Calculated properties

bare amorphous InGaZnO4, surface Ga atom (bonded to 3 O, and to C of the adsorbate; 1.9 Å below the adsorbate-free surface's top heavy atom) beside intact adsorbed hexafluorobutadiene, coverage 0.86 per nm² by PBEsol ΔSCF on r2SCAN+rVV10 geometries (remark: its lab check passed, but had no case like this; one small patch, and a learned potential made the glass; its calibration, in a metal, may not carry over; a bond of the surface opens) → Ga 2p3/2 binding energy (referenced to the vacuum level of the adsorbate-free surface, calibrated to one measured line) 1122.65 eV
GaN(0001), with NH2 on three in four of the top Ga atoms and NH3 on the rest by HSE06 ΔSCF on r2SCAN+rVV10 geometries (remark: its lab check passed, but had no case like this; the slab has an unscreened polarization field; its calibration, in a metal, may not carry over) → EB(Ga 2p3/2) (interior site ~6 Å deep, E_vac = 0, calibrated to one experimental line) 1121.00 eV
pristine (010) facet of β-phase Ga2O3, surface Ga atom (bonded to 3 O, and to N of the adsorbate; 0.1 Å below the adsorbate-free surface's top heavy atom) beside the adsorbed product of the step SiMe3(NMe2) → SiMe3* + NMe2*, at a coverage of 0.73/nm² by HSE06 ΔSCF on r2SCAN+rVV10 geometries (remark: its lab check passed, but had no case like this; the surface is metastable, as it has a lower form; its calibration, in a metal, may not carry over; the product may have lower forms) → Ga 2p3/2 binding energy (referenced to the vacuum level of the adsorbate-free surface, calibrated to one measured line) 1122.92 eV
a-SiO2 with OH coverage of 4.1 nm⁻², Ga atom (in a molecule with no bond to the surface; bonded to 3 C) of intact adsorbed GaEt3, at a coverage of 0.69/nm² by r2SCAN ΔSCF on r2SCAN+rVV10 geometries (remark: its lab check passed, but had no case like this; one small patch, and a learned potential made the glass; the surface is metastable, as it has a lower form; its calibration, in a metal, may not carry over) → Ga 2p3/2 binding energy (referenced to the vacuum level of the adsorbate-free surface, calibrated to one measured line) 1121.33 eV